Computed values

| Formula | Space group | Case | Method | Remark | Specific surface energy [J/m^2] | lab value |
|---|---|---|---|---|---|---|
| β-Si3N4 | P63/m | (0001) surface, 5.8 Å film | SevenNet-l3i5+D3(BJ) (machine-learned potential) | - | 3.00 | Si3N4 (phase not stated): mean surface energy 1.8 J/m² (clean powder) |
| CoCu | Pmmn | (001) surface, 20.1 Å film | MEAM (force field) | - | 1.50 | - |
| ZnCd2Se2Te | No. 156 | (11-20) surface plane, 6.6 Å film | GGA-PBE | - | 0.28 | - |
| SrSnS3 | No. 62 | (010) surface plane, 3.9 Å film | GGA-PBE | doubtful: it includes the strain energy of another functional's geometry | 0.14 | - |
| Al3As2Sb | No. 156 | (11-20) surface plane, 8.3 Å film | PET-OMat-S (machine-learned potential) | - | 0.58 | - |
| Ba2InBi | No. 38 | (010) surface plane, 5.3 Å film | PW91 | doubtful: it includes the strain energy of another functional's geometry | 0.57 | - |
| rock-salt TiC | - | (110) surface plane, 6.1 Å film | GGA-PBE | doubtful: it includes the strain energy of another functional's geometry | 3.54 | TiC (Fm-3m): mean surface energy 1.19 J/m² (polycrystal) |
| B2 CoFe | - | (110) surface plane, 15.8 Å film | GGA-PBE | doubtful: it includes the strain energy of another functional's geometry | 2.59 | - |
| TaWMo | No. 42 | (110) surface plane, 6.6 Å film | PET-OMat-S (machine-learned potential) | - | 3.11 | - |
| InBi | P63/mmc | (10-10) surface, 10.8 Å film | PET-MAD-S 1.6 (machine-learned potential) | - | 0.35 | - |
| B2AsSb | No. 160 | (11-20) surface plane, 5.3 Å film | LDA | doubtful: it includes the strain energy of another functional's geometry | 1.53 | - |
| MnFe2Si | No. 225 | (110) surface plane, 5.8 Å film | GGA-PBEsol | doubtful: it includes the strain energy of another functional's geometry | 2.92 | - |
| moganite (SiO2) | C2/c | (001) surface, 3.4 Å film | rigid-ion Morse (force field) | doubtful | 1.86 | SiO2 (amorphous): mean surface energy 0.27 J/m² (surface enthalpy) |
| MoPt2-type VNi2 | - | (010) surface plane, 8.9 Å film | GGA-PBE | - | 2.84 | - |
| HgTe | No. 216 | (110) surface plane, 9.2 Å film | GGA-PBEsol | - | 0.17 | - |
| NbN | I41md | (110) surface, 13.4 Å film | GGA-PBE | - | 2.70 | - |
| InGa2PSb2 | No. 44 | (010) surface plane, 8.6 Å film | LAK | doubtful: it includes the strain energy of another functional's geometry | 0.57 | - |
| CeRuPO | No. 129 | (100) surface plane, 6.0 Å film | GGA-PBEsol | - | 1.79 | - |
| 4H-ZnS | - | (10-10) surface plane, 6.7 Å film | r²SCAN | doubtful: it includes the strain energy of another functional's geometry | 0.57 | - |
| GaAl | No. 39 | (100) surface plane, 9.1 Å film | LDA (VWN) | doubtful: it includes the strain energy of another functional's geometry | 0.84 | - |
| Nb | - | (001) surface plane, 21.5 Å film | PET-MAD-S 1.6 (machine-learned potential) | - | 2.51 | Nb (Im-3m): mean surface energy 2.1 J/m² (high temperature, printed temperature unit doubtful) |
| theta-TaN | - | (11-20) surface plane, 7.3 Å film | PET-OMAD-S (machine-learned potential) | - | 3.08 | - |
| Ca2Ti2MnO8 | No. 12 | (110) surface plane, 15.6 Å film | GGA-PBEsol | - | 0.96 | - |
| marcasite-type RuSb2 | - | (010) surface plane, 10.0 Å film | r²SCAN | doubtful: it includes the strain energy of another functional's geometry | 1.20 | - |